Calculated properties

| compound | symmetry | case | theory | remark | result | experiment |
|---|---|---|---|---|---|---|
| HP-Bi₂O₃ | - | - | r2SCAN+rVV10 | - | net magnetic moment μ 0.00 Bohr magnetons per atom | - |
| tetragonal BaO₂ | I4/mmm, #139 | - | r²SCAN | - | modulus of rigidity 40 GPa; Young modulus 102 GPa | - |
| LuPt | Pnma, #62 | - | the RPA on formation and cohesion (on r2SCAN's orbitals) | - | RPA formation energy -1.28 eV atom⁻¹; RPA cohesive energy 6.10 eV atom⁻¹ | formation enthalpy = -236.8 kJ/mol, or -1.227 eV/atom (298 K, high temperature calorimetry) |
| V₃MoO₆ | R3, #146 | - | r2SCAN+U | - | net magnetic moment μ 0.00 Bohr magnetons per atom | - |
| Y₃GeN₂ | Cmcm, #63 | non-spin-polarized | r2SCAN+rVV10 | - | calculated bandgap energy 0.00 eV | - |
| RhPdSb | P2₁/m, #11 | non-spin-polarized | r²SCAN | - | crystallographic density Dx 10.52 g/cm3; cohesive energy (E_coh) 4.47 eV atom⁻¹; density of states at the Fermi level 0.206 per eV per atom | - |
| In₂GeSe(102) surface | I4̄2d, #122 | - | r²SCAN | - | surface energy σ 0.53 J/m² | - |
| NaFeAlH₆ | P312, #149 | - | r²SCAN | - | V/N 8.9 A^3/atom | - |
| monoclinic Y₂O₃ | - | - | G0W0@r2SCAN | - | offset of the lowest direct bandgap above the fundamental bandgap in one-shot GW before excitonic corrections 0.22 eV | - |
| KTlSiSe₃ | C2/m, #12 | - | r²SCAN | - | crystallographic density Dx 4.57 g/cm3; signed distance to the hull of all other phases (positive above) -6 meV atom⁻¹; cohesive energy (E_coh) 3.39 eV atom⁻¹ | - |
| wurtzite LaN | - | - | HSE06 | - | calculated Eg^dir 2.34 eV | - |
| KNa2ScI6 | R3 | - | r2SCAN+rVV10 | - | calculated bandgap energy 2.83 eV | - |
| Cu₂CoSiO₅ | C2/m, #12 | - | the RPA on the spins' coupling (on r2SCAN+U's orbitals) | too small to rank the orders | RPA ferromagnetic stabilization energy -3 meV per magnetic atom | - |
| Mn3Pd5 | Cmmm | - | r²SCAN | - | maximum atomic magnetic moment μ_max 4.16 Bohr magnetons; magnetization 0.42 T; Fermi-level spin polarization magnitude 4 %; energy of the lowest non-ferromagnetic order relative to the ferromagnetic state -82 meV per magnetic atom | ordered moment = 4.2 μB (orthorhombic, powder, for Mn, one of two inequivalent Mn sites, neutron diffraction) |
| Ca₅MnO₆ | C2/m, #12 | - | HSE06 | - | heat of formation -2.80 eV atom⁻¹ | - |
| Hg₃Bi₄Sb₂ | P3̄m1, #164 | - | HSE06 | - | calculated bandgap energy 0.00 eV | - |